DFT results

Zn2TiO4 (space group P4322), Fe substituting for Ti, 1 in 4; HSE06; calculated widest gap near the Fermi level 2.789 eV; calculated gap between filled and empty levels 2.789 eV; net spin moment of the cell 2 μB; largest spin moment on one atom 2.038 μB [observed: undoped Zn2TiO4 (cubic inverse spinel, Fd-3m): optical gap 3.56 eV (direct Tauc plot, phase assigned within multiphase powder, diffuse reflectance Tauc plot)]
tetragonal MnAu4Al2 (space group I4/mmm, no. 139), neutral Al-site vacancy (V_Al), cell size N_atoms = 28; HSE06; density of states within about 0.4 eV of the Fermi level 0.325 states/eV per atom; spin polarisation near the Fermi level -0.75 %; largest spin moment on one atom 4.332 μB
monoclinic CdZn2S3 (space group Cm, no. 8), substitutional Ag on the Cd site (Ag_Cd) (site 2 of 2), site fraction 1/6; DD-RSH-CAM; calculated widest gap near the Fermi level 2.215 eV; largest spin moment on one atom 0.188 μB
cubic EuPtGe (001) surface (space group P213, no. 198), 6.5-Å-thick slab; HISS (remark: doubtful: the cells may differ in a second way, such as a distortion that only some of them made, so their differences needn't come from the stated change); work function 3.87 eV
hexagonal LaH3O3 (0001) surface, 7.6-Å-thick slab; HISS; electron affinity 0.88 eV
Ba2CoN2, (001)-cut slab, around 13 Å in thickness, indices relative to the ordered structure's axes, outermost N exchanged for C; r2SCAN; electron affinity 1.72 eV
tetragonal Nb4Cu8AlGa3 (space group I4/mmm, no. 139); PET-OMAD-S (machine-learned potential); bulk modulus 142 GPa
Ca3Sc2HfAs6 (space group C2/m), (010) surface, 5.9 Å film; MACE-MPA-0 (machine-learned potential); surface energy 0.89 J/m²
monoclinic Li2Cu2In8As3PS8 (space group Pm, no. 6); PET-OMat-S (machine-learned potential); shear modulus (Hill average) 22.54 GPa; Young's modulus (Hill average) 58.57 GPa; highest zone-centre vibration of the computed cell 373.6 cm⁻¹; energy of mixing from LiCuIn4As2S4 and LiCuIn4P2S4 in the Pmn21 structure 0.126 meV/atom; Poisson's ratio (Hill average) 0.299; longitudinal speed of sound in a polycrystal 4.209 km/s
orthorhombic Ag2GeO3 (silver metagermanate) (space group Cmc21, no. 36); MACE-MPA-0 (machine-learned potential) (remark: without LO-TO splitting); top optical phonon 706 cm⁻¹
rhombohedral CrGaB2O6 (space group R-3, no. 148); r2SCAN; largest spin moment on one atom 2.881 μB
D019 Mn3Ge; PBEsol+DMFT; largest lasting moment of a d shell in the paramagnet 3.061 μB; largest instantaneous moment of a d shell 3.352 μB
hexagonal Sc2NbB6 (space group P6/mmm, no. 191); HSE06; volume 9.5 Å³ per atom
MnFe2Si (space group Fm-3m, cubic), Y atom occupying a Mn lattice site, 1/8 substitution; SOGGA11; density of states within about 0.4 eV of the Fermi level 0.851 states/eV per atom; spin polarisation near the Fermi level 66.39 %; net spin moment of the cell 20 μB; largest spin moment on one atom 2.632 μB
orthorhombic Mg2ZnO3 (space group Cmmm, no. 65), substitutional Au on the Mg site (Au_Mg) (site 1 of 3), site fraction 1/16; r2SCAN; lattice constant a 4.229 Å; lattice constant b 12.67 Å; lattice constant c 4.321 Å; mean distance from the doped site to its 6 nearest neighbours 2.285 Å; change in volume per atom 2.158 %
trigonal NbMo2CrN4 (space group P3m1, no. 156); r2SCAN; density of states within about 0.4 eV of the Fermi level 0.500 states/eV per atom